Calculated properties

Calculations on Sr2Li2CoO2S2 (space group I4/mmm) with PBEsol yield an average DOS within approximately ±0.2 eV of the Fermi level of 0.300 states/eV per atom, a spin polarization near the Fermi level of -70.01 %, an isotropic shear modulus μ (Hill approximation) of 45.60 GPa, a VRH Young's modulus of 113.6 GPa, a C11 of 157.9 GPa and a C12 of 56.36 GPa.